Calculated properties

O vacancy near the interface of a HfO₂ and SiO₂ bilayer on Si(001), HfO₂ outermost, 2.8 Å into the amorphous HfO2 from interface 3, the second interface of SiO2 with HfO2, at a site bonded to 4 Hf, Fermi level at the VBM of Si, against O2 molecules
functional: HSE
remark: one site in one model; a nearby site is lower; a lower state of another sort isn't counted; not checked against measurements
formation energy (charge +1): 5.90 eV

Ga vacancy (V_Ga) near the heterojunction of pseudomorphic Al₀.₅Ga₀.₅N with GaN(0001), 1.6 Å into the GaN from interface 2, the N face, (000-1), of GaN against Al0.5Ga0.5N, at a site bonded to 4 N, Fermi level at the VBM of GaN, against α-Ga
functional: r²SCAN
remark: one site in one model; not checked against measurements
formation energy (charge 0): 7.50 eV
formation energy (charge -1): 8.40 eV
formation energy (charge -2): 9.69 eV
formation energy (charge -3): 11.44 eV